Simulation summary

Crystal & Space group & Case & Theory & Remark & Conduction band minimum below the vacuum level [eV] & expt. \\
\hline
SiSSe & P3m1 & sheet, 1 layer & PBE+D3(BJ) & doubtful & 4.93 & - \\
Mg2SnS3 & P-3m1 & (10-10) surface, 6.6 Å film & GGA-PBEsol & - & 3.89 & - \\
HfZrS4 & P2/m & sheet, 2 layers & vdW-DF-cx & - & 5.33 & - \\
BN & F-43m & (110) surface, 16.7 Å film & r²SCAN & - & 3.83 & BN (cubic, F-43m): electron affinity = -0.3 eV \\
GaAlN2 & Cm & (010) surface, 4.7 Å film & GGA-PBEsol & - & 3.88 & - \\
rhombohedral MoS₂ & - & sheet, 1 layer thick & LDA & - & 4.23 & MoS2 (P63/mmc): electron affinity = 4 eV \\
BrPW & - & sheet & GGA-PBE & doubtful & 2.85 & - \\
(100)-oriented ordered Sr₀.₅Ca₀.₅H₂ surface & #31 & d_slab = 3.7 Å & GGA-PBE & - & 1.72 & - \\
Hg2Zn3SeTe4 & Imm2 & (010) surface, 8.7 Å film & LDA & - & 4.27 & - \\
(010)-oriented ordered GeS₀.₂Te₀.₈ surface & #8 & d_slab = 8.3 Å & GGA-PBE & - & 4.01 & - \\
Ga₂In₄SSe₅ & #8 & sheet, 2-layer slab & PBE+D3(BJ) & doubtful & 4.44 & - \\
(010)-oriented NbO₅V surface & #8 & d_slab = 7.4 Å & GGA-PBEsol & - & 5.10 & - \\